DFT results

According to r2SCAN+rVV10, a NiSi2(111)/BaAg5(0001) junction has a work of separation of 1.96 J/m², a shortest distance across of 2.50 Å and a contact potential of 0.524 eV.
At the r2SCAN+rVV10 level, a SrZn2P2(0001)/trigonal La2O3(0001) junction shows a work of separation of 1.49 J/m², a shortest distance across of 2.05 Å and an interface dipole of 1.56 eV.